Calculations on a surface Zr atom (bonded to 6 O, and to F of the adsorbate; 1.4 Å below the adsorbate-free surface's top heavy atom; one of 2 alike) beside intact adsorbed SiF4 on bare, unpassivated (-111) surface of the monoclinic polymorph of ZrO2 (θ = 0.75 nm⁻²) with r²SCAN on r²SCAN+rVV10 geometries (remark: at best metastable, as a reacted form is lower) yield a Bader charge of Zr (ground state) of 2.66 e, a Bader charge of Zr (with the core hole, counting its charge) of 2.71 e and a range of the initial-state Zr 3d5/2 shifts over the like atoms (highest less lowest) of 0.15 eV.